First-principles data

An atomically thin sheet of BiSb5SeTe8 [No. 8] (1 layer) was studied in r2SCAN+D3(BJ) (remark: doubtful), where its ionization energy equals 5.11 eV.